Calculated properties

## C2N2 [Pbca, #61], at 1 GPa
RS-DDH results
calculated band-gap energy: 8.06 eV

## InTi3Ag2 [P4/mmm, #123]
HSE06 hybrid DFT results
calculated band-gap energy: 0.00 eV